Computed values

Compound  Symmetry  System  Method  Remark  Volume [Å³ per atom]
Pt3Ni  P4/mmm  -  MS-B86bl  -  14
BaMg6Ag2Au2  Amm2  -  PET-OMAD-S (machine-learned potential)  -  22
Ti3Ag3Ir2  R-3m  -  r2SCAN meta-GGA  -  16
W2Fe3As  P63/mmc  parallel spins  DFT-LDA  doubtful  12
CuTi4Al5  P4/mmm  -  r2SCAN+D3(BJ)-ATM  -  15
ordered LaTa0.5Nb0.5O4  Pnc2  under 12 GPa  PET-MAD-S 1.6 (machine-learned potential)  -  13
ZrTaGeSn  P3m1  -  r2SCAN meta-GGA  -  21
C2H6Se6  P21/c  uniaxial [010] strain of -1%  rVV10  -  18